Task: estimate the LAK on r2SCAN geometries result for an O atom (bonded to 1 In and 3 Ga; 2.86 Å from the defect) at an O vacancy holding two H (charge 0; as two H on metals; the missing O was bonded to 1 In, 2 Ga and 1 Zn; nearest metals Ga at 2.0 Å, Ga at 2.2 Å, In at 2.3 Å, Zn at 2.8 Å and Ga at 3.4 Å) in amorphous multicomponent oxide with In, Ga and Zn cations in a mole ratio of 2:3:1 (remark: such values missed their lab check; a learned potential made the glass).
Answer: electric quadrupole coupling constant C_Q of the O-17 nucleus -2.61 MHz

Q: What does LAK on r2SCAN geometries give for an O atom (bonded to 3 In; 3.54 Å from the defect) at interstitial H (charge -1; as H on metal; nearest metals Ga at 1.6 Å, Ga at 2.9 Å, In at 3.0 Å, Zn at 3.5 Å and Ga at 3.5 Å) in amorphous multicomponent oxide with In, Ga and Zn cations in a mole ratio of 3:2:1 (remark: such values missed their lab check; a learned potential made the glass; usually not the lowest form at this charge)?
A: The electric quadrupole coupling constant C_Q of the O-17 nucleus is 5.09 MHz.

Q: What does HSE06 on r2SCAN geometries give for an O atom (bonded to 1 In and 3 Zn; 2.57 Å from the defect) at interstitial H (charge +1; as a hydroxyl; nearest metals Zn at 2.4 Å, Zn at 2.6 Å, In at 2.7 Å, In at 2.9 Å and In at 2.9 Å) in amorphous In-Zn oxide (In:Zn = 2:1) (remark: such values missed their lab check; a learned potential made the glass)?
A: The electric quadrupole coupling constant C_Q of the O-17 nucleus is -3.18 MHz.

Task: estimate the r2SCAN result for an O atom (bonded to 3 Zn; 3.86 Å from the defect) at interstitial H (charge +1; as a hydroxyl; nearest metals Zn at 2.5 Å, Zn at 2.5 Å, Zn at 2.6 Å, Ga at 3.1 Å and In at 3.6 Å) in amorphous multicomponent oxide with In, Ga and Zn cations in a mole ratio of 1:3:6 (remark: such values missed their lab check; a learned potential made the glass; includes a lasting rearrangement of the glass).
Answer: electric quadrupole coupling constant C_Q of the O-17 nucleus 4.07 MHz and electric field gradient asymmetry parameter 0.18

Task: estimate the LAK on r2SCAN geometries result for an O atom (bonded to 3 Ga and 1 Zn; to 2 Ga and 1 Zn without the defect; 2.95 Å from the defect) at interstitial H (charge -1; as a hydroxyl; nearest metals Ga at 2.5 Å, Ga at 2.5 Å, Ga at 2.5 Å, Zn at 2.6 Å and Ga at 3.2 Å) in amorphous Ga-Zn oxide (Ga:Zn = 5:1) (remark: such values missed their lab check; a learned potential made the glass; metals trap two of the electrons).
Answer: electric quadrupole coupling constant C_Q of the O-17 nucleus -2.69 MHz

Task: estimate the LAK on r2SCAN geometries result for an O atom (bonded to 3 Ga; 3.17 Å from the defect) at an O vacancy (charge 0; the missing O was bonded to 3 Ga; nearest metals Ga at 1.4 Å, Ga at 1.7 Å, Ga at 2.5 Å, Ga at 3.3 Å and Ga at 3.4 Å) in amorphous-phase Ga₂O₃ (remark: such values missed their lab check; a learned potential made the glass).
Answer: electric quadrupole coupling constant C_Q of the O-17 nucleus 5.34 MHz

Task: estimate the HSE06 on r2SCAN geometries result for an O atom (bonded to 3 In; 3.75 Å from the defect) at an O vacancy (charge 0; the missing O was bonded to 4 In; nearest metals In at 1.8 Å, In at 2.1 Å, In at 2.4 Å, In at 2.6 Å and In at 3.8 Å) in amorphous In-Ga-Zn oxide (In:Ga:Zn = 3:1:1) (remark: such values missed their lab check; a learned potential made the glass).
Answer: electric quadrupole coupling constant C_Q of the O-17 nucleus 5.64 MHz

Task: estimate the LAK on r2SCAN geometries result for an O atom (bonded to 3 Zn; 3.11 Å from the defect) at an O vacancy (charge +2; the missing O was bonded to 2 In and 1 Zn; nearest metals In at 2.4 Å, In at 2.4 Å, Zn at 2.7 Å, Zn at 3.0 Å and Zn at 3.4 Å) in amorphous In-Zn oxide (In:Zn = 1:3) (remark: such values missed their lab check; a learned potential made the glass).
Answer: electric quadrupole coupling constant C_Q of the O-17 nucleus 4.28 MHz